Calculated properties

r²SCAN on HSE06 geometries gives S on C's site next to Ti on Si's site in 4H-SiC (space group P63mc) (4H polytype, charge +1, spin 1/2, on the quasi-cubic site of C and the quasi-cubic site of Si, about Cs symmetry, nucleus: S with 3 Si at 2.17 to 2.19 Å and 1 Ti at 2.39 Å, part of the defect, 2.39 Å from the atom with the most spin) (remark: not fully relaxed) a quadrupole coupling eQVzz/h of ³³S of 8.13 MHz and a net spin on the atom (in its Voronoi cell) of 0.035 electrons.
RPBE predicts that Nb_4 cluster on the clean Ta-terminated θ-TaN(0001) surface (most stable structure located, not reacted with the substrate) (remark: the same calculation in r2SCAN+rVV10 missed its lab check) has a binding energy per atom against isolated adatoms (positive if bound) of 0.51 eV, an energy to detach one atom as an isolated adatom of 0.73 eV, an energy per atom relative to the bulk metal of 0.28 eV, a binding energy per atom against free atoms (positive if bound) of 6.11 eV and an energy to split into adsorbed clusters of 2 and 2 atoms of 0.31 eV.
DFT (r2SCAN) predicts that Li on Hf's site in HfZrO4 (space group P-1) (an ordered alloy) (remark: this charge state isn't settled) has a distance from the Li atom to its nearest neighbour, O (charge +1) of 1.92 Å, a displacement of the Li atom from the lattice site (charge +1) of 0.79 Å, a distance from the Li atom to its nearest neighbour, O (charge -3) of 1.94 Å and a displacement of the Li atom from the lattice site (charge -3) of 0.23 Å.
RPBE on r²SCAN+rVV10 geometries predicts that a shorted capacitor of wurtzite AlN (0001) between Cr(111) electrodes (8 cation planes thick, bcc Cr strained to fit the film, abrupt single-domain model) (remark: the same calculation in HSE06 missed its lab check; an electrode reconstructed) has an electron barrier (interface that the polarization points away from) of 1.85 eV, an electron barrier (interface that the polarization points toward) of 2.26 eV, a hole barrier (interface that the polarization points away from) of 2.50 eV and a hole barrier (interface that the polarization points toward) of 2.09 eV.
r²SCAN ΔSCF on r²SCAN+rVV10 geometries predicts that a surface Zn atom (bonded to 4 O; 1.3 Å below the adsorbate-free surface's top heavy atom; one of 4 alike) beside intact adsorbed SiF4 on hydroxylated w-ZnO(0001) with a bridging OH coverage of 5.6 nm⁻² (surface coverage 0.92 nm⁻²) (remark: its lab check passed, but had no case like this; the slab has an unscreened polarization field; the slab's own field lowers the top's lines by roughly 0.2 eV against the substrate's; its calibration, in a metal, may not carry over; a bond of the surface opens) has a core-level Zn 2p3/2 binding energy (from the vacuum level of the adsorbate-free surface, calibrated to one measured line) of 1024.45 eV.
DFT (r2SCAN) predicts that Bi segregated at the Σ9 (114)[1-10] symmetric tilt grain boundary in bcc Mo (one solute per 0.84 nm² of boundary area) (remark: only its sign was checked against measurements) has a Rice-Wang change in the work of separation per solute atom (negative if embrittling) (solute at its most stable site on either fracture surface) of -2.95 eV and a change in the work of separation per area (solute at its most stable site on either fracture surface) of -0.56 J/m².
hybrid DFT (HSE06) predicts that a boron–sodium defect pair (B_Si–Na_i) in quartz (silicon dioxide) (space group P3_221) (charge +1, spin 1/2, about C1 symmetry, nucleus: Si with 4 O at 1.61 to 1.62 Å, 3.82 Å from the atom with the most spin) (remark: not fully relaxed; the isotropic part lacks core polarization) has an isotropic ²⁹Si hyperfine coupling a of 1.53 MHz and an axial ²⁹Si hyperfine coupling b (A∥ = a + 2b) of -0.48 MHz.
PBEsol ΔSCF on r²SCAN+rVV10 geometries predicts that a Cl atom (bonded to W) of intact adsorbed WCl5 on adsorbate-free Co (0001) facet (surface coverage 1.19 nm⁻²) (remark: not checked against measurements; a charge-transfer final state, so the main line may lie higher) has a core-level Cl 2p3/2 binding-energy shift (relative to Cl bonded to H in gaseous HCl, after adding the adsorbate-free surface's work function) of -4.43 eV.
DD-r²SCAN predicts that Ge on Si's site next to interstitial N in diamond cubic Si (space group Fd-3m) (net spin 1 μB at charge 0 and 0 μB at charge -1, in a metastable form at charge 0) (remark: such values missed their lab check) has a relaxation energy (charge 0, from the geometry of charge -1) of 0.13 eV, a Huang Rhys factor (charge 0, from the geometry of charge -1) of 5.9, an effective phonon energy (charge 0, along the 0/-1 configuration coordinate) of 22 meV, a relaxation energy (charge -1, from the geometry of charge 0) of 0.14 eV, a Huang Rhys factor (charge -1, from the geometry of charge 0) of 7.8 and an effective phonon energy (charge -1, along the 0/-1 configuration coordinate) of 18 meV.
DFT (r2SCAN) predicts that an oxygen–vacancy defect pair (O_Se–V_Se) in 2H-tungsten(IV) selenide (space group P6_3/mmc) (2H polytype, at the measured lattice, charge -1, Cs but nearly C3v symmetry, local vibrational mode: the highest of 3) has a share of the mode's kinetic energy (on the defect's O) of 0.93, a share of the mode's kinetic energy (on a W 2.04 Å from the defect's O) of 0.03, a share of the mode's kinetic energy (on a W 2.05 Å from the defect's O) of 0.02 and an angle of the motion from the c axis (for the defect's O) of 8 degrees.
r²SCAN+rVV10 gives the band of the antisymmetric N-C stretch of CH3 bonded to N (mixed with the rock of CH3 bonded to N; the higher in wavenumber of 2 such; 4 modes per cell) at the reacting site after the step Hf(NMe2)4 → Hf(NMe2)3* + NMe2* on p(2×2) buckled-dimer reconstruction of clean Ge(100) (cell covering 1.3 square nanometres) (remark: the product may have lower forms) a harmonic wavenumber of the band's lowest mode of 1133 cm-1, a harmonic wavenumber of the band's highest mode of 1185 cm-1, a harmonic wavenumber (as seen by a field normal to the surface) of 1161 cm-1 and a harmonic wavenumber (as seen by a field parallel to the surface) of 1169 cm-1.
harmonic transition-state theory on rev-vdW-DF2 gives the reaction Rh(hfac)(CO)2* → Rh(CF3C(O)CC(CF3)O)(CO)2* + H* on Rh(211) precovered with 10.1 H per nm² (1.78 nm² cell, hfac: hexafluoroacetylacetonate) (remark: this method missed its lab check on clean surfaces' barriers; the barrier may be far too high, as the path may not begin at the reactant's lowest pose; may be too fast, as any rise to the separated fragments isn't counted) a log10 of the forward rate constant in s⁻¹ (200 °C) of 2.3, a log10 of the forward rate constant in s⁻¹ (300 °C) of 4.4, a log10 of the forward rate constant in s⁻¹ (400 °C) of 5.8 and a log10 of the reaction probability per collision from the gas (300 °C, if the layer doesn't block it) of 0.0.
r²SCAN+rVV10 predicts that layered hexagonal (held flat) Al0.67Sc0.33N with Y on 16.7% of the cation sites (clamped to the wurtzite phase's (0001) plane at -2% biaxial strain, one quasi-random Al24Sc16Y8N48 cell) has a mean Bader charge of Al of 2.50 e, a mean Bader charge of Sc of 1.85 e, a mean Bader charge of Y of 1.93 e and a mean Bader charge of N of -2.19 e.
r²SCAN+rVV10 predicts that an unsupported (100) nanosheet comprising 6 cationic layers of orthorhombic Pca21-HfO2 (polar axis c, 1×2 cell, bare, doped with 1 N for O and 1 F for O per 51 Å² cell, dopants in the outermost cation layer) (remark: not checked against measurements) has a solution energy (taking up HF and NH3 and giving off H2O) of 1.127 eV per N and a change on doping in the vacuum-level step (face near the dopants minus far face) of -0.49 eV.
r²SCAN+rVV10 predicts that the reaction H2Se(g) → SeH* + H* (dissociative adsorption; SeH goes to the Ga atom and H to the As atom) at two bonded surface atoms (bare Ga and bare As) on bare GaAs(110) surface (cell cross-section 1.35 nm² parallel to the surface) has a Bader charge of the reacting As atom at the transition state of -0.61 e, a Bader charge of the reacting Ga atom at the transition state of 0.79 e, a Bader charge of the reacting Se atom at the transition state of -0.19 e and a Bader charge of the reacting H atom at the transition state of 0.04 e.
HISS predicts that O-vacancy defect near the interface of an amorphous La2O3 film on amorphous SiO2 (6.1 Å into the amorphous La2O3 from interface 1, total charge +2, reaction: H in the O vacancy + H on a nearby anion → the vacancy + H2) (remark: one path at one site in one model; not checked against measurements) has a forward barrier of 1.36 eV.